{"compound": "Ba1 Ca1 Mg1 Mo1 O6(01-12) slab", "space_group": "R3", "method": "DFT (r2SCAN)", "surface energy [J/m²]": 1.09}
{"compound": "Ca6 O1 Sn2(110) slab", "space_group": "Fm-3m", "method": "DFT (r2SCAN)", "surface energy [J/m²]": 0.72}
{"compound": "Ga1 In2 Rh1(111) slab", "space_group": "P42/mnm", "method": "r2SCAN+rVV10", "surface energy [J/m²]": 1.05}
{"compound": "As3 Cs1 Mo3(13-40) slab", "space_group": "P63/m", "method": "DFT (r2SCAN)", "remark": "perhaps lowered by a distortion", "surface energy [J/m²]": 0.04}
{"compound": "BeWO4", "space_group": "P3121", "system": "(01-12) surface", "method": "DFT (r2SCAN)", "surface energy [J/m²]": 0.57}
{"compound": "O3 Po1 Sr1(100) slab", "space_group": "Pna21", "method": "DFT (r2SCAN)", "surface energy [J/m²]": 0.73}
{"compound": "Cd1 Ge1 In2 P4(102) slab", "space_group": "I-42m", "method": "r2SCAN+rVV10", "surface energy [J/m²]": 0.86}
{"compound": "Pt2 Sr3(11-20) slab", "space_group": "R-3", "method": "r2SCAN+rVV10", "surface energy [J/m²]": 0.75}
{"compound": "Al1 Pd2 Zn1(111) slab", "space_group": "Fm-3m", "method": "DFT (r2SCAN)", "surface energy [J/m²]": 1.59}
{"compound": "Gd2 O7 Zr2(111) slab", "space_group": "Fd-3m", "method": "DFT (r2SCAN)", "surface energy [J/m²]": 1.06}
{"compound": "La2 Ru2 Tm3(310) slab", "space_group": "P-1", "method": "DFT (r2SCAN)", "surface energy [J/m²]": 0.96}
{"compound": "TlTa6Se8", "space_group": "P-6", "system": "(21-30) surface", "method": "DFT (r2SCAN)", "surface energy [J/m²]": 0.77}
{"compound": "Al1 Co3 Ta2(10-10) slab", "space_group": "P63/mmc", "method": "DFT (r2SCAN)", "surface energy [J/m²]": 2.79}
{"compound": "Ni3 Zn1(221) slab", "space_group": "Pm-3m", "method": "DFT (r2SCAN)", "surface energy [J/m²]": 2.07}
{"compound": "CaIr2SiAs", "space_group": "P4/nmm", "system": "(112) surface", "method": "DFT (r2SCAN)", "surface energy [J/m²]": 1.03}
{"compound": "Gd1 O1(0001) slab", "space_group": "P3m1", "method": "DFT (r2SCAN)", "surface energy [J/m²]": 0.38}
{"compound": "ThSiS4", "space_group": "I-42d", "system": "(110) surface", "method": "DFT (r2SCAN)", "surface energy [J/m²]": 0.45}
{"compound": "orthorhombic MgSiN2", "space_group": "Pna21", "system": "(110) surface", "method": "r2SCAN+rVV10", "surface energy [J/m²]": 2.34}
{"compound": "Ca11Al14O32", "space_group": "C2", "system": "(010) surface", "method": "DFT (r2SCAN)", "remark": "may be polar", "surface energy [J/m²]": 1.39}
{"compound": "TaNb4S4", "space_group": "I4/m", "system": "(110) surface", "method": "DFT (r2SCAN)", "surface energy [J/m²]": 0.92}
{"compound": "Bi1 Cs1 O2(0001) slab", "space_group": "R-3", "method": "r2SCAN+rVV10", "remark": "perhaps lowered by a distortion", "surface energy [J/m²]": 0.33}
{"compound": "Se16 V11(110) slab", "space_group": "P-1", "method": "DFT-PBEsol", "surface energy [J/m²]": 0.60}
{"compound": "Mo1 Na2 O4(3-1-21) slab", "space_group": "R-3", "method": "DFT (r2SCAN)", "remark": "perhaps lowered by a distortion", "surface energy [J/m²]": 0.33}
{"compound": "Cu2 In1 O6 Sc1 Se2 Sr4(110) slab", "space_group": "P21/m", "method": "DFT (r2SCAN)", "surface energy [J/m²]": 0.84}
{"compound": "RbCu3Te2", "space_group": "P-3m1", "system": "(01-11) surface", "method": "DFT (r2SCAN)", "surface energy [J/m²]": 0.21}
{"compound": "Al1 Lu1 O3(10-10) slab", "space_group": "P63/mmc", "method": "DFT (r2SCAN)", "surface energy [J/m²]": 1.10}
{"compound": "CsCl-type TiRe(221) slab", "method": "DFT-PBEsol", "surface energy [J/m²]": 3.26}
{"compound": "Ni1 Pr1 Sb1(100) slab", "space_group": "F-43m", "system": "non-spin-polarized", "method": "r2SCAN+rVV10", "remark": "may be polar", "surface energy [J/m²]": 1.28}
{"compound": "Cs4 Cu2 Ga2 Li4 S3 Se5(11-1) slab", "space_group": "C2", "method": "DFT (r2SCAN)", "surface energy [J/m²]": 0.35}
{"compound": "Al3 Na1(11-24) slab", "space_group": "P63/mmc", "method": "DFT (r2SCAN)", "surface energy [J/m²]": 0.65}
{"compound": "O4 Rh1 V1(112) slab", "space_group": "Cmcm", "method": "r2SCAN+U", "surface energy [J/m²]": 1.27}
{"compound": "La2 P4 Zn1(010) slab", "space_group": "P21", "method": "DFT (r2SCAN)", "surface energy [J/m²]": 0.79}